TlYMo2O8 (P-3m1) by r2SCAN+SOC -> SOC-induced valence-band spin splitting 0.00 meV, coefficient α of the SOC-induced valence-band spin splitting 0.00 eV Å, conduction band spin-splitting energy 0.00 meV, spin-splitting parameter α of the conduction band 0.00 eV Å
C16H24Br2O8 (P-1) by r2SCAN+SOC -> SOC-induced valence-band spin splitting 0.00 meV, coefficient α of the SOC-induced valence-band spin splitting 0.00 eV Å, conduction band spin-splitting energy 0.00 meV, spin-splitting parameter α of the conduction band 0.00 eV Å
KC3O4N5 (P21/c) by r2SCAN+SOC -> SOC-induced valence-band spin splitting 0.00 meV, coefficient α of the SOC-induced valence-band spin splitting 0.00 eV Å, conduction band spin-splitting energy 0.00 meV, spin-splitting parameter α of the conduction band 0.00 eV Å
AuSbSe (Pc) by r2SCAN+SOC -> SOC-induced valence-band spin splitting 170 meV, conduction band spin-splitting energy 35 meV
Fr5AgO2Se (P4/mmm) by r2SCAN+SOC -> SOC-induced valence-band spin splitting 0.00 meV, coefficient α of the SOC-induced valence-band spin splitting 0.00 eV Å, conduction band spin-splitting energy 0.00 meV, spin-splitting parameter α of the conduction band 0.00 eV Å
C19H16N2O2S (P-1) by r2SCAN+SOC -> SOC-induced valence-band spin splitting 0.00 meV, coefficient α of the SOC-induced valence-band spin splitting 0.00 eV Å, conduction band spin-splitting energy 0.00 meV, spin-splitting parameter α of the conduction band 0.00 eV Å
Fr2NbOCl5 (I4mm) by r2SCAN+SOC -> SOC-induced valence-band spin splitting 0.00 meV, conduction band spin-splitting energy 0.00 meV
LaMoBO6 (P21) by r2SCAN+SOC -> SOC-induced valence-band spin splitting 3 meV, conduction band spin-splitting energy 1 meV
FrCu(SO4)2 (P-1) by r2SCAN+SOC -> SOC-induced valence-band spin splitting 0.00 meV, coefficient α of the SOC-induced valence-band spin splitting 0.00 eV Å, conduction band spin-splitting energy 0.00 meV, spin-splitting parameter α of the conduction band 0.00 eV Å
C5H5N6NaO (P21/c) by r2SCAN+SOC -> SOC-induced valence-band spin splitting 0.00 meV, coefficient α of the SOC-induced valence-band spin splitting 0.00 eV Å, conduction band spin-splitting energy 0.00 meV, spin-splitting parameter α of the conduction band 0.00 eV Å
C16H19NO3S (P1) by r2SCAN+SOC -> SOC-induced valence-band spin splitting 0.00 meV, conduction band spin-splitting energy 0.00 meV
LiIn2S3I (Cm) by r2SCAN+SOC -> SOC-induced valence-band spin splitting 0.00 meV, coefficient α of the SOC-induced valence-band spin splitting 0.17 eV Å, conduction band spin-splitting energy 0.00 meV, spin-splitting parameter α of the conduction band 0.20 eV Å
Ba2AlO3F (P4/nmm) by r2SCAN+SOC -> SOC-induced valence-band spin splitting 0.00 meV, coefficient α of the SOC-induced valence-band spin splitting 0.00 eV Å, conduction band spin-splitting energy 0.00 meV, spin-splitting parameter α of the conduction band 0.00 eV Å
RbLiMgO2 (C2/m) by r2SCAN+SOC -> SOC-induced valence-band spin splitting 0.00 meV, coefficient α of the SOC-induced valence-band spin splitting 0.00 eV Å, conduction band spin-splitting energy 0.00 meV, spin-splitting parameter α of the conduction band 0.00 eV Å
Rb2SnBr2F4 (I4/mmm) by r2SCAN+SOC -> SOC-induced valence-band spin splitting 0.00 meV, coefficient α of the SOC-induced valence-band spin splitting 0.00 eV Å, conduction band spin-splitting energy 0.00 meV, spin-splitting parameter α of the conduction band 0.00 eV Å
Cs2Pd3S4 (P63/mmc) by r2SCAN+SOC -> SOC-induced valence-band spin splitting 0.00 meV, coefficient α of the SOC-induced valence-band spin splitting 0.00 eV Å, conduction band spin-splitting energy 0.00 meV, spin-splitting parameter α of the conduction band 0.00 eV Å
Rb2KZn2F7 (I4/mmm) by r2SCAN+SOC -> SOC-induced valence-band spin splitting 0.00 meV, coefficient α of the SOC-induced valence-band spin splitting 0.00 eV Å, conduction band spin-splitting energy 0.00 meV, spin-splitting parameter α of the conduction band 0.00 eV Å
Ag2AuPSe4 (I-4) by r2SCAN+SOC -> SOC-induced valence-band spin splitting 97 meV, conduction band spin-splitting energy 9 meV, spin-splitting parameter α of the conduction band 0.86 eV Å
MgCdO2 (Cm) by r2SCAN+SOC -> SOC-induced valence-band spin splitting 0.00 meV, coefficient α of the SOC-induced valence-band spin splitting 0.08 eV Å, conduction band spin-splitting energy 0.00 meV
LiAlO2 (I41/amd) by r2SCAN+SOC -> SOC-induced valence-band spin splitting 0.00 meV, coefficient α of the SOC-induced valence-band spin splitting 0.00 eV Å, conduction band spin-splitting energy 0.00 meV, spin-splitting parameter α of the conduction band 0.00 eV Å
C11H18O4 (P21) by r2SCAN+SOC -> SOC-induced valence-band spin splitting 0.00 meV, conduction band spin-splitting energy 0.00 meV
Ba2AgInTe5 (Cmc21) by r2SCAN+SOC -> SOC-induced valence-band spin splitting 6 meV, coefficient α of the SOC-induced valence-band spin splitting 0.22 eV Å, conduction band spin-splitting energy 20 meV
ordered K0.5Na0.5TlCl4 (I-4) by r2SCAN+SOC -> SOC-induced valence-band spin splitting 0.00 meV, conduction band spin-splitting energy 0.00 meV
NaTlCO3 (C2/m) by r2SCAN+SOC -> SOC-induced valence-band spin splitting 0.00 meV, coefficient α of the SOC-induced valence-band spin splitting 0.00 eV Å, conduction band spin-splitting energy 0.00 meV, spin-splitting parameter α of the conduction band 0.00 eV Å